Calculated properties

PbGe₃ (space group P4̄m2)
functional: WC
density of states within about 0.2 eV of the Fermi energy: 0.114 states/eV per atom

NiPt₂Fe (space group Pmmm)
functional: r²SCAN
density of states within about 0.2 eV of the Fermi energy: 0.827 states/eV per atom
average Fermi velocity: 3.544 10⁵ m/s
spin polarization around the Fermi energy: -63.15 %
max. atomic spin moment m_s: 3.449 μB

MnPtNi6 (space group Pmm2)
functional: r²SCAN
density of states within about 0.2 eV of the Fermi energy: 1.076 states/eV per atom
spin polarization around the Fermi energy: -71.56 %
max. atomic spin moment m_s: 3.701 μB

NbMoSe₄ (space group P6̄m2)
functional: LAK
density of states within about 0.2 eV of the Fermi energy: 0.435 states/eV per atom

CrMoSi₂ (space group P2₁), (100) plane strained biaxially by +0.8%
functional: TPSS
density of states within about 0.2 eV of the Fermi energy: 0.897 states/eV per atom

Al₄IrPt₃ (space group R3), -1% uniaxial strain parallel to [0001]
functional: PBE
density of states within about 0.2 eV of the Fermi energy: 0.447 states/eV per atom
E_strain: 0.859 meV/atom
axial stress under uniaxial loading (tensile positive): -1.847 GPa

InLa₃B (space group Pm3̄m), lattice fixed to that of La₃InC
functional: PBEsol
density of states within about 0.2 eV of the Fermi energy: 0.948 states/eV per atom
Hill shear modulus: 29.26 GPa
E_VRH: 75.23 GPa
elastic stiffness c11: 100.6 GPa
elastic stiffness c12: 37.45 GPa
elastic stiffness c44: 27.80 GPa

NbSe2, sheet
functional: PBEsol
density of states within about 0.2 eV of the Fermi energy: 0.869 states/eV per atom